Calculated properties

When orthorhombic Pb4SnSe2Te3 (Imm2) is calculated with MACE-MPA-0 (machine-learned potential), the minimum optical phonon frequency ω_min at the Γ point (imaginary modes negative) is -82.28 cm-1.

When tetragonal FeNi5 (P4/mmm) is calculated with DFT (r2SCAN), the minimum optical phonon frequency ω_min at the Γ point (imaginary modes negative) is 108.5 cm-1.

We ran PET-OMAD-S (machine-learned potential) on tetragonal Sc4Zr5 (I4/mmm) and found that its minimum optical phonon frequency ω_min at the Γ point (imaginary modes negative) is 96.24 cm-1.

When monoclinic In2Al3P2As3 (C2) is calculated with DFT (PBEsol), the minimum optical phonon frequency ω_min at the Γ point (imaginary modes negative) is 72.05 cm-1.

We ran PET-OMAD-S (machine-learned potential) on TaMoN2 (P-6m2) and found that its minimum optical phonon frequency ω_min at the Γ point (imaginary modes negative) is 105.5 cm-1.

We ran PET-OMat-S (machine-learned potential) on hexagonal Hf4GeC2P (P-6m2) and found that its minimum optical phonon frequency ω_min at the Γ point (imaginary modes negative) is 71.72 cm-1.

We ran DFT (PBEsol) on tetragonal TlCuF3 (I4/mcm) and found that its minimum optical phonon frequency ω_min at the Γ point (imaginary modes negative) is 52.27 cm-1.

When tetragonal Mg3SnSe4 (I-42m) is calculated with DFT (PBEsol), the minimum optical phonon frequency ω_min at the Γ point (imaginary modes negative) is 45.05 cm-1.

We ran DFT (PBEsol) on orthorhombic BaScAuS3 (Cmcm) and found that its minimum optical phonon frequency ω_min at the Γ point (imaginary modes negative) is -31.74 cm-1.

We ran DFT (PBEsol) on trigonal PbRu2O6 (P-31m) and found that its minimum optical phonon frequency ω_min at the Γ point (imaginary modes negative) is 59.19 cm-1.

We ran SevenNet-0 (machine-learned potential) on tetragonal Hg3ZnTe4 (I-42m) and found that its minimum optical phonon frequency ω_min at the Γ point (imaginary modes negative) is 20.60 cm-1.

We ran SevenNet-l3i5 (machine-learned potential) on cubic MgAuSb (F-43m) and found that its minimum optical phonon frequency ω_min at the Γ point (imaginary modes negative) is 112.2 cm-1.

We ran DFT (r2SCAN) on tetragonal Co4Ga3Ge (P4/mmm) (remark: doubtful) and found that its minimum optical phonon frequency ω_min at the Γ point (imaginary modes negative) is 70.81 cm-1.

When BaMg2Ag2Ga2 (R-3m) is calculated with DFT (PBEsol), the minimum optical phonon frequency ω_min at the Γ point (imaginary modes negative) is 47.54 cm-1.

When orthorhombic MgAuAg3 (Cmcm) is calculated with DFT (PBEsol), the minimum optical phonon frequency ω_min at the Γ point (imaginary modes negative) is 59.75 cm-1.

When monoclinic Ba2Nb2O7 (C2/m) is calculated with MACE-MPA-0 (machine-learned potential), the minimum optical phonon frequency ω_min at the Γ point (imaginary modes negative) is 52.25 cm-1.

When tetragonal Na5HCl4 (I4/mmm) is calculated with DFT (PBEsol), the minimum optical phonon frequency ω_min at the Γ point (imaginary modes negative) is -65.17 cm-1.

We ran DFT (PBEsol) on tetragonal VGa3 (I4/mmm) and found that its minimum optical phonon frequency ω_min at the Γ point (imaginary modes negative) is 127.4 cm-1.

We ran PET-OMat-S (machine-learned potential) on wolframite-type FeVO4 (remark: not the ground state) and found that its minimum optical phonon frequency ω_min at the Γ point (imaginary modes negative) is 126.2 cm-1.

When orthorhombic Ca2PtP (Amm2) is calculated with DFT (PBEsol), the minimum optical phonon frequency ω_min at the Γ point (imaginary modes negative) is 82.35 cm-1.

When rhombohedral Na2ScO6I (R-3) is calculated with DFT (PBEsol), the minimum optical phonon frequency ω_min at the Γ point (imaginary modes negative) is 71.58 cm-1.

We ran PET-OMat-S (machine-learned potential) on hexagonal NbIrIn (P-62m) and found that its minimum optical phonon frequency ω_min at the Γ point (imaginary modes negative) is 67.34 cm-1.

When ScNbPt2Sn2 (Pmn21) is calculated with DFT (PBEsol), the minimum optical phonon frequency ω_min at the Γ point (imaginary modes negative) is 74.51 cm-1.

When tetragonal Al2PAs (I-42d) is calculated with MACE-MPA-0 (machine-learned potential), the minimum optical phonon frequency ω_min at the Γ point (imaginary modes negative) is 117.0 cm-1.

When monoclinic Sr2AgAl (P21/m) is calculated with PET-OMat-S (machine-learned potential) (remark: doubtful: it relaxed to a cell whose proportions differ from the given one's by over 8%), the minimum optical phonon frequency ω_min at the Γ point (imaginary modes negative) is 51.74 cm-1.

When trigonal Lu2CAt2 (P-3m1) is calculated with rVV10, the minimum optical phonon frequency ω_min at the Γ point (imaginary modes negative) is 41.43 cm-1.

We ran EAM (force field) on tetragonal Ti4WCo3 (P4/mmm) and found that its minimum optical phonon frequency ω_min at the Γ point (imaginary modes negative) is 82.20 cm-1.

We ran SevenNet-l3i5 (machine-learned potential) on monoclinic MgIn2 (C2/c) (remark: doubtful) and found that its minimum optical phonon frequency ω_min at the Γ point (imaginary modes negative) is 20.27 cm-1.

When Sc2CF2 (R-3m) is calculated with SevenNet-l3i5+D3(BJ) (machine-learned potential), the minimum optical phonon frequency ω_min at the Γ point (imaginary modes negative) is 154.0 cm-1.

When Fe3Ir8 (C2/m) is calculated with PET-OMat-S (machine-learned potential), the minimum optical phonon frequency ω_min at the Γ point (imaginary modes negative) is 85.71 cm-1.

We ran DFT (PBEsol) on hexagonal ScZrCu4Ga2 (P-6m2) and found that its minimum optical phonon frequency ω_min at the Γ point (imaginary modes negative) is 89.07 cm-1.

When Ca2Mg3Ag (P63/mmc) is calculated with DFT (PBEsol), the minimum optical phonon frequency ω_min at the Γ point (imaginary modes negative) is 57.64 cm-1.